First-principles data

| Crystal | Symmetry | measured | Method | Remark | E_form [eV/atom] |
|---|---|---|---|---|---|
| MgZnSiO4 | Cm | - | r2SCAN | - | -2.44 |
| zinc aluminate (ZnAl2O4) | Cmcm | ZnAl2O4 (gahnite, Fd-3m): formation enthalpy = -493.6 kcal/mol (298 K) | LDA | doubtful: it includes the strain energy of another functional's geometry | -2.95 |
| SrRuCoO6 | P-31m | - | r2SCAN | doubtful: it includes the strain energy of another functional's geometry | -1.51 |
| TaSn3S5Te3 | P3m1 | - | HSE06+D3(BJ) | doubtful: it includes the strain energy of another functional's geometry | -0.31 |
| stannite Cu2CdSiTe4 | I-42m | - | PBEsol+D3(BJ) | - | 0.05 |
| Fe2Co4Pd | R3m | - | r2SCAN | doubtful: it includes the strain energy of another functional's geometry | 0.07 |
| KGaC2O6 | R-3 | - | MACE-MPA-0+D3(BJ) (machine-learned potential) | - | -1.84 |
| Cd5Hg2S7 | R3m | - | LDA | doubtful: it includes the strain energy of another functional's geometry | -0.56 |